SrHAsO4·H2O in Pbca by r²SCAN → electron effective mass 0.50 m_e
C14H12F2N6O2S in P-1, no. 2 by r²SCAN+rVV10 → electron effective mass 7.80 m_e
CaGa6Te10 in C2 by r²SCAN+rVV10 → electron effective mass 0.69 m_e
PuPbAgCl6 in P42nm, no. 102 by r²SCAN+rVV10 → electron effective mass 20.00 m_e
Mn2SrCl6 in P-31m, no. 162 by r²SCAN+U+rVV10 → electron effective mass 4.60 m_e
PbH4Se in Cmcm, no. 63 by r²SCAN+rVV10 → electron effective mass 0.33 m_e
tungsten bronze Nb4TiBa3O15 by r²SCAN → electron effective mass 1.30 m_e
NaBeInF4 in P21/m by r²SCAN+rVV10 → electron effective mass 1.10 m_e
NpAc2Cs2S6 in C2/m, no. 12 by r²SCAN+rVV10 → electron effective mass 8.60 m_e
RhCuTlCl6 in C2, no. 5 by r²SCAN+rVV10 → electron effective mass 4.70 m_e
SrI2-type calcium dichloride by r²SCAN → electron effective mass 2.30 m_e
C16H16BrNO in P21, no. 4 by r²SCAN+rVV10 → electron effective mass 2.60 m_e
CsRb3Bi2O5 in Cm by r²SCAN → electron effective mass 1.40 m_e
ScBr2Cl in C2/m, no. 12 by r²SCAN+rVV10 → electron effective mass 2.60 m_e
Ca2Co(BO3)2 in C2/m by r²SCAN+U → electron effective mass 46.00 m_e
RhPrBa3O6 in R-3c, no. 167 by r²SCAN → electron effective mass 2.00 m_e
BiSb3Te6 in Cm, no. 8 by r²SCAN+rVV10 → electron effective mass 0.18 m_e
NaBiSnS3 in P21/m by r²SCAN+rVV10 → electron effective mass 0.40 m_e
Cm2O3 in P-3m1, no. 164 by r²SCAN → electron effective mass 0.58 m_e
Cs2NbCl2F4 in C2/m by r²SCAN+rVV10 → electron effective mass 15.00 m_e
Ho2DyRb3O6 in C2/m, no. 12 by r²SCAN → electron effective mass 0.58 m_e
WAlLaO6 in P312, no. 149 by r²SCAN → electron effective mass 1.40 m_e
gold(III) phosphate in C2/c, no. 15 by r²SCAN → electron effective mass 5.00 m_e
CaPaCl6 in R-3 by r²SCAN+rVV10 → electron effective mass 6.60 m_e
C24H38N8O8 in P-1 by r²SCAN+rVV10 → electron effective mass 15.00 m_e
wurtz-stannite HgCu2SiS4 by r²SCAN → electron effective mass 0.23 m_e
C18H12N2NiS2 in P21/c, no. 14 by r²SCAN+rVV10 → electron effective mass 4.50 m_e
YSr2CsBr8 in P2/m, no. 10 by r²SCAN+rVV10 → electron effective mass 7.30 m_e
8H-barium manganese trioxide by r²SCAN+U → electron effective mass 2.90 m_e
RuCaBa3O6 in R-3c, no. 167 by r²SCAN → electron effective mass 9.00 m_e
Na3LiPu2O6 in C2/m by r²SCAN → electron effective mass 9.80 m_e
Zn2HgMg2Se5 in I-4m2, no. 119 by r²SCAN+rVV10 → electron effective mass 0.16 m_e